First-principles data

Compound, Symmetry, Theory, Result
BaYAgTe₃, "Cmcm, orthorhombic", r²SCAN+rVV10, magnetic moment per atom 0.00 μ_B/atom
KBaTa₂O₆, "Fm3̄m, cubic", r²SCAN, magnetic moment per atom 0.00 μ_B/atom
Ti₅Te₄, "I4/m, tetragonal", PBEsol, magnetic moment per atom 0.00 μ_B/atom
Fe₂GaGe₂, "C2/m, monoclinic", r²SCAN, largest atomic magnetic moment 2.33 μB; magnetization 0.00 T; abs((N_↑ − N_↓)/(N_↑ + N_↓)) at EF 0.0 %; energy change from FM to the most stable non-FM ordering -55 meV per magnetic atom
SrMn₃O₄, "Pmn2₁, orthorhombic", r²SCAN+U, average volume per atom 14.9 Å³ per atom
Zn₂VO₄, "Imma, orthorhombic", PBE, formation energy per atom -1.76 eV/atom
B32 LiZn, -, r²SCAN, shear modulus G 30 GPa; E 74 GPa
Sn₂(BO₃)I, "P321, trigonal", r²SCAN+rVV10, formation energy per atom -1.64 eV/atom